r2SCAN meta-GGA predicts that Y substituting for Hf next to an interstitial H atom (Y_Hf–H_i) in monoclinic hafnium(IV) oxide [P21/c, no. 14] (N↑ − N↓ equivalent to 1 μB at q = -1 and 0 μB at q = -2, higher-lying local minimum at q = -2) (remark: one charge is never the lowest (negative U); the pair isn't bound at some charges; one charge would lose its carrier to a band) has a configuration-coordinate difference ΔQ between the q = -1 and q = -2 equilibrium geometries of 1.82 amu^½ Å and a maximum displacement of any atom between the q = -1 and q = -2 geometries of 0.12 Å.
DD-r²SCAN predicts that Ga substituting for Hf next to a vacant O site (Ga_Hf–Va_O) in hafnium zirconate (HfZrO4) [Pc, no. 7] (on the O sublattice with 2 Hf and 1 Zr neighbours, average bond length 2.11 Å, total magnetization 1 μB for q = -2 and 0 μB for q = -3) (remark: it has rearranged away from the named sites) has a configuration-coordinate difference ΔQ between the q = -2 and q = -3 equilibrium geometries of 3.27 amu^½ Å and a maximum displacement of any atom between the q = -2 and q = -3 geometries of 0.28 Å.
r2SCAN meta-GGA predicts that B on C's site next to a vacancy of C in 4H-SiC [P63mc] (on the quasi-cubic site of C and the quasi-cubic site of C, net spin 1 μB at charge 0 and 0 μB at charge -1) has a configuration-coordinate difference ΔQ between the q = 0 and q = -1 equilibrium geometries of 1.85 amu^½ Å and a maximum displacement of any atom between the q = 0 and q = -1 geometries of 0.16 Å.
r2SCAN meta-GGA predicts that P substituting for N next to an interstitial F atom (P_N–F_i) in wurtzite gallium mononitride [P63mc, no. 186] (N↑ − N↓ equivalent to 1 μB at q = +2 and 0 μB at q = +1, higher-lying local minimum at q = +1) (remark: it has rearranged away from the named sites; one charge is never the lowest (negative U)) has a configuration-coordinate difference ΔQ between the q = +2 and q = +1 equilibrium geometries of 2.95 amu^½ Å and a maximum displacement of any atom between the q = +2 and q = +1 geometries of 0.37 Å.
HSE06 hybrid DFT gives an interstitial F atom next to an interstitial F atom (F_i–F_i) in indium gallium zinc oxide (InGaZnO4) [P2/m, no. 10] (cation-ordered cell, M = 1 μB at charge -1, M = 0 μB at charge -2, metastable structure in charge state -2) (remark: one charge is never the lowest (negative U)) a configuration-coordinate difference ΔQ between the q = -1 and q = -2 equilibrium geometries of 2.88 amu^½ Å and a maximum displacement of any atom between the q = -1 and q = -2 geometries of 0.20 Å.
DD-r²SCAN gives Mg substituting for Al next to an interstitial H atom (Mg_Al–H_i) in wurtzite aluminium nitride (total magnetization (μB): 1 for q = +1, 0 for q = 0) a configuration-coordinate difference ΔQ between the q = +1 and q = 0 equilibrium geometries of 1.30 amu^½ Å and a maximum displacement of any atom between the q = +1 and q = 0 geometries of 0.16 Å.